DFT results

CuInW2O8 [C2/c] (-1% biaxial strain in the (001) plane) was studied in AM05, where its E$_{strain}$ equals 1.354 meV/atom and its average in-plane stress (σ$_{xx}$ + σ$_{yy}$)/2 (tensile > 0) equals -1.978 GPa.

Within MEAM (force field), MnFe$_5$ [P2/m] ((010) in-plane biaxial strain of +1%) is found to have an E$_{strain}$ of 2.355 meV/atom and an average in-plane stress (σ$_{xx}$ + σ$_{yy}$)/2 (tensile > 0) of 3.138 GPa.

Within rev-vdW-DF2, MgZnO2 [R-3m] (-4.5% biaxial strain in the (0001) plane) is found to have an E$_{strain}$ of 46.99 meV/atom and an average in-plane stress (σ$_{xx}$ + σ$_{yy}$)/2 (tensile > 0) of -18.10 GPa.

Within EAM (force field), FePtPd$_2$Ni$_4$ [Pmm2] ((010) in-plane biaxial strain of -0.5%) is found to have an E$_{strain}$ of 0.322 meV/atom and an average in-plane stress (σ$_{xx}$ + σ$_{yy}$)/2 (tensile > 0) of -0.849 GPa.

Within MACE-MPA-0 (machine-learned potential), Sn$_9$Si$_7$ [Cmm2] ((001) in-plane biaxial strain of -1.6%) is found to have an E$_{strain}$ of 3.129 meV/atom and an average in-plane stress (σ$_{xx}$ + σ$_{yy}$)/2 (tensile > 0) of -1.119 GPa.

Si2GeO6 [C222] (+1% biaxial strain in the (001) plane) was studied in PET-OMAD-S+D3(BJ) (machine-learned potential), where its E$_{strain}$ equals 0.993 meV/atom and its average in-plane stress (σ$_{xx}$ + σ$_{yy}$)/2 (tensile > 0) equals 1.093 GPa.

Within DFT (LDA), MgO2 [Pa-3] (-0.5% biaxial strain in the (110) plane) is found to have an E$_{strain}$ of 0.563 meV/atom and an average in-plane stress (σ$_{xx}$ + σ$_{yy}$)/2 (tensile > 0) of -1.539 GPa.

HfZr$_3$O$_8$ [Amm2] ((001) in-plane biaxial strain of +1.5%) was studied in DFT (LDA) (remark: doubtful: it includes the strain energy of another functional's geometry), where its E$_{strain}$ equals 31.92 meV/atom.

In$_2$PAs [P$\bar{4}$m2] ((100) in-plane biaxial strain of -2%) was studied in PET-OMat-S (machine-learned potential), where its E$_{strain}$ equals 7.504 meV/atom and its average in-plane stress (σ$_{xx}$ + σ$_{yy}$)/2 (tensile > 0) equals -2.179 GPa.

Within CHGNet 0.3.0 (machine-learned potential), HfWTi$_2$O$_8$ [P$\bar{4}$m2] ((110) in-plane biaxial strain of +1%) is found to have an E$_{strain}$ of 0.879 meV/atom and an average in-plane stress (σ$_{xx}$ + σ$_{yy}$)/2 (tensile > 0) of 1.131 GPa.

body-centered tetragonal tin [I4/mmm] ((110) in-plane biaxial strain of -2.4%) was studied in DFT (r2SCAN) (remark: doubtful), where its E$_{strain}$ equals 5.811 meV/atom.

Within LAK, a freestanding sheet of tungsten ditelluride (WTe$_2$) (isotropic in-plane strain of +1.6%) is found to have an E$_{strain}$ of 6.109 meV/atom and a mean in-plane 2D stress (positive = tensile) of 1.610 N/m.

Within MACE-MPA-0 (machine-learned potential), PdPtNi$_2$O$_4$ [C2/m] ((100) in-plane biaxial strain of -2.4%) is found to have an E$_{strain}$ of 9.653 meV/atom and an average in-plane stress (σ$_{xx}$ + σ$_{yy}$)/2 (tensile > 0) of -6.433 GPa.

GeSi$_2$ [Cm] ([001] axis strained uniaxially by -0.75%) was studied in PET-OMat-S (machine-learned potential), where its E$_{strain}$ equals 0.457 meV/atom and its σ$_{uniaxial}$ (tensile > 0) equals -0.908 GPa.

GaAl$_2$PAs$_2$ [P3m1] ((0001) in-plane biaxial strain of +1%) was studied in GFN1-xTB (tight binding), where its E$_{strain}$ equals 1.846 meV/atom and its average in-plane stress (σ$_{xx}$ + σ$_{yy}$)/2 (tensile > 0) equals 1.303 GPa.

Within PET-OMat-S (machine-learned potential), RuCoPdNi [Pmmm] (+1.5% biaxial strain in the (001) plane) is found to have an E$_{strain}$ of 4.634 meV/atom and an average in-plane stress (σ$_{xx}$ + σ$_{yy}$)/2 (tensile > 0) of 3.750 GPa.

silver copper sulfide (AgCuS) [Cmcm] ((010) in-plane biaxial strain of -3.6%) was studied in PET-OMAD-S+D3(BJ) (machine-learned potential) (remark: doubtful: it relaxed to a cell whose proportions differ from the given one's by over 8%), where its E$_{strain}$ equals 13.65 meV/atom and its average in-plane stress (σ$_{xx}$ + σ$_{yy}$)/2 (tensile > 0) equals -3.671 GPa.

Cu$_2$TaNbS$_6$ [Pmc2$_1$] ([010] axis strained uniaxially by +1.6%) was studied in PET-OMAD-S (machine-learned potential), where its E$_{strain}$ equals 0.684 meV/atom and its σ$_{uniaxial}$ (tensile > 0) equals 0.696 GPa.

Within EAM (force field), Fe$_2$Co$_2$PtNi [P4mm] (ε$_{biax}$ = +3.6% in the (001) plane, all other strains zero) is found to have an E$_{strain}$ of 35.69 meV/atom and an average in-plane stress (σ$_{xx}$ + σ$_{yy}$)/2 (tensile > 0) of 12.49 GPa.

ScNb3 [P2/m] (-3% uniaxial strain along [100], other dimensions held) was studied in PET-OMat-S (machine-learned potential), where its E$_{strain}$ equals 9.239 meV/atom and its σ$_{uniaxial}$ (tensile > 0) equals -5.424 GPa.

Within r2SCAN+SOC, Si$_2$GeC [P6$_3$mc] ((0001) in-plane biaxial strain of +3%) (remark: doubtful: it includes the strain energy of another functional's geometry) is found to have an E$_{strain}$ of 25.09 meV/atom.

KBiHf2O6 [Amm2] (+1.6% biaxial strain in the (001) plane) was studied in PET-OMAD-S (machine-learned potential), where its E$_{strain}$ equals 6.333 meV/atom and its average in-plane stress (σ$_{xx}$ + σ$_{yy}$)/2 (tensile > 0) equals 4.480 GPa.

Sn$_4$SiGe$_5$ [Imm2] ((001) in-plane biaxial strain of -1.5%) was studied in GFN1-xTB (tight binding), where its E$_{strain}$ equals 3.001 meV/atom and its average in-plane stress (σ$_{xx}$ + σ$_{yy}$)/2 (tensile > 0) equals -1.185 GPa.

Within GFN1-xTB (tight binding), In2GaAlN4 [Pc] (-0.8% biaxial strain in the (001) plane) is found to have an E$_{strain}$ of 0.992 meV/atom and an average in-plane stress (σ$_{xx}$ + σ$_{yy}$)/2 (tensile > 0) of -1.389 GPa.

Within EAM (force field), Fe$_3$PtNi$_2$ [C2/m] (ε$_{biax}$ = +3% in the (001) plane, all other strains zero) is found to have an E$_{strain}$ of 21.15 meV/atom and an average in-plane stress (σ$_{xx}$ + σ$_{yy}$)/2 (tensile > 0) of 9.017 GPa.

Hf$_3$Zr$_2$CN$_4$ [R3m] ((10$\bar{1}$0) in-plane biaxial strain of -1%) was studied in MACE-MPA-0 (machine-learned potential), where its E$_{strain}$ equals 3.803 meV/atom and its average in-plane stress (σ$_{xx}$ + σ$_{yy}$)/2 (tensile > 0) equals -5.150 GPa.

CdZnTe2 [R3m] (+2% uniaxial strain along [11-20]) was studied in MACE-MPA-0 (machine-learned potential), where its E$_{strain}$ equals 1.642 meV/atom and its σ$_{uniaxial}$ (tensile > 0) equals 0.785 GPa.

Within PET-OMat-S (machine-learned potential), corundum-type In2O3 [R-3c] (+2% biaxial strain in the (0001) plane, other dimensions held) is found to have an E$_{strain}$ of 12.18 meV/atom and an average in-plane stress (σ$_{xx}$ + σ$_{yy}$)/2 (tensile > 0) of 7.007 GPa.

Ba$_2$MnHgS$_4$ [P4/mmm] (sheared by +3% between the [100] and [001] axes) was studied in PET-OMat-S (machine-learned potential), where its E$_{strain}$ equals -0.078 meV/atom and its σ$_{shear}$ equals -0.002 GPa.

dolomite-type SrB$_2$SnO$_6$ ((0001) in-plane biaxial strain of +1%) was studied in PET-MAD-S 1.6 (machine-learned potential), where its E$_{strain}$ equals 1.663 meV/atom and its average in-plane stress (σ$_{xx}$ + σ$_{yy}$)/2 (tensile > 0) equals 2.268 GPa.

HfRu2IrO8 [C2/m] (-1.2% uniaxial strain along [100]) was studied in MACE-MPA-0 (machine-learned potential), where its E$_{strain}$ equals 0.455 meV/atom and its σ$_{uniaxial}$ (tensile > 0) equals -0.998 GPa.

alpha-lithium oxide ((111) in-plane biaxial strain of +0.8%) was studied in DFT-PBE, where its E$_{strain}$ equals 0.563 meV/atom and its average in-plane stress (σ$_{xx}$ + σ$_{yy}$)/2 (tensile > 0) equals 1.337 GPa.